First-principles data

## Ba2SnTiO6 in P4/mmm, no. 123, uniaxially strained by +3% along [100], zero transverse strain
DFT-PBE results
remark: doubtful
hole mass (harmonic mean over directions): 1.166 m_e

## Sc2O2Se in I4/mmm, no. 139
DFT-PBEsol results
hole mass (harmonic mean over directions): 0.470 m_e

## diindium trioxide (In2O3) in C2/m, no. 12, biaxially strained by -2% in the (100) plane
r2SCAN+D4 results
remark: doubtful
hole mass (harmonic mean over directions): 3.084 m_e

## KAuSeO6 in P312, no. 149, P = 12 GPa
mBJ results
hole mass (harmonic mean over directions): 2.947 m_e

## LaScAl2O6 in R32
DFT-PBE results
hole mass (harmonic mean over directions): 1.008 m_e

## BaCdAsF in P4/nmm, no. 129, with the lattice vectors of BaCdSbF
DFT-PBE results
hole mass (harmonic mean over directions): 0.370 m_e

## cubic silver tantalate
revPBE results
hole mass (harmonic mean over directions): 1.636 m_e

## Zr2Sn2S7Se in P3m1, no. 156, P = 2 GPa
PBE+D3(BJ) results
hole mass (harmonic mean over directions): 0.302 m_e

## Al3P2As in Pmm2, +1.2% shear strain between [001] and [100]
DFT (LDA) results
hole mass (harmonic mean over directions): 0.304 m_e

## layered Li2MnO3, +3% biaxial (001) strain at constant perpendicular cell length
DFT (LDA) results
remark: doubtful
hole mass (harmonic mean over directions): 2.876 m_e

## ZnHfO3 in R3c, +2% biaxial strain in the (11-20) plane
DFT-PBE results
hole mass (harmonic mean over directions): 1.984 m_e
mean in-plane stress, positive in tension: 5.086 GPa

## CdZnSnO4 in Pmma, no. 51
DFT-PBE results
remark: doubtful
hole mass (harmonic mean over directions): 3.247 m_e

## KLiMn3O6 in C2, no. 5, P = 12 GPa
DFT-PBEsol results
remark: doubtful
hole mass (harmonic mean over directions): 3.529 m_e

## YScInN3 in Cm, no. 8
DFT (LDA) results
hole mass (harmonic mean over directions): 0.446 m_e

## GaAlN2 in P3m1, no. 156
DFT-PBE results
hole mass (harmonic mean over directions): 0.667 m_e

## Rb2KAsF6 in Fm-3m, +0.75% shear strain between [001] and [110]
DFT (LDA) results
remark: doubtful
hole mass (harmonic mean over directions): 1.862 m_e

## Hf2GeSiO8 in I-4, no. 82
DFT (LDA) results
remark: doubtful
hole mass (harmonic mean over directions): 1.391 m_e

## TlY2CuS4 in Cmcm, no. 63
DFT-PBEsol results
hole mass (harmonic mean over directions): 0.662 m_e
shear modulus (Hill average): 31.07 GPa
Young's modulus (Hill average): 79.93 GPa

## NaLiTaNbO6 in R3
DFT-PBEsol results
hole mass (harmonic mean over directions): 2.307 m_e
shear modulus (Hill average): 65.83 GPa
Young's modulus (Hill average): 163.8 GPa
elastic constant C11: 199.9 GPa
elastic constant C12: 47.80 GPa

## ilmenite-type zinc metagermanate in R-3, no. 148, P = 4.5 GPa
DFT-PBEsol results
hole mass (harmonic mean over directions): 2.066 m_e

## Na3GaF6 in Fm-3m, on the lattice of Na3InF6
DFT (r2SCAN) results
remark: doubtful
hole mass (harmonic mean over directions): 4.064 m_e

## ScGaAlN3 in I4mm, no. 107, uniaxially strained by +3% along [110], zero transverse strain
DFT-PBE results
hole mass (harmonic mean over directions): 0.329 m_e
energy relative to the unstrained cell: 8.086 meV/atom
uniaxial stress, positive in tension: 8.320 GPa

## Pb3ZrSn2O9 in Pmm2, +1% biaxial strain in the (001) plane
mBJ results
remark: doubtful
hole mass (harmonic mean over directions): 0.933 m_e

## PbAl2TiO6 in R32, no. 155
DFT-PBE results
hole mass (harmonic mean over directions): 1.757 m_e

## calcium metagermanate perovskite in Pnma, no. 62
DFT (LDA) results
hole mass (harmonic mean over directions): 1.905 m_e

## cubic strontium titanium trioxide, P = 10 GPa
DFT (LDA) results
remark: doubtful
hole mass (harmonic mean over directions): 1.069 m_e

## ScGaSi2O7 in C2, no. 5
DFT (LDA) results
hole mass (harmonic mean over directions): 2.166 m_e

## beta-carborundum, biaxially strained by +1.5% in the (111) plane
DFT-PBE results
hole mass (harmonic mean over directions): 0.501 m_e
energy relative to the unstrained cell: 7.924 meV/atom
mean in-plane stress, positive in tension: 8.084 GPa
experimental value: unstrained SiC (3C, F-43m): hole mass 0.45 m_e

## CdZnTe2 in Cm, +3% biaxial strain in the (001) plane, other dimensions held
optB88-vdW results
hole mass (harmonic mean over directions): 0.175 m_e

## Cu2InAlO4 in P-3m1, no. 164, biaxially strained by -0.8% in the (0001) plane
RPBE results
remark: doubtful
hole mass (harmonic mean over directions): 3.412 m_e

## zinc chromite (ZnCr2O4) in I4_1/amd, no. 141, +2.25% biaxial (001) strain at constant perpendicular cell length
DFT (LDA) results
hole mass (harmonic mean over directions): 2.364 m_e
largest spin moment on one atom: 2.605 μB

## lithium orthotellurate (Li6TeO6) in R-3, no. 148, biaxially strained by +2.4% in the (0001) plane
GLLB-SC results
remark: doubtful
hole mass (harmonic mean over directions): 6.835 m_e